Calculated properties

Calculations on the Ca–Ta complex (Ca(Hf)–Ta(Hf)) in m-HfO2 (charge 0, spin 1/2, about C1 symmetry, nucleus: Ta with 7 O at 1.87 to 2.24 Å, part of the defect, 3.85 Å from the atom with the most spin) with HSE06 (remark: transition-metal guests' couplings missed their lab check; this charge is never the stable one; the PAW potential made test molecules' isotropic parts too large; the isotropic part lacks core polarization; in a test radical the isotropic part was over 25% off the all-electron value) yield an A_iso(¹⁸¹Ta) of -0.42 MHz.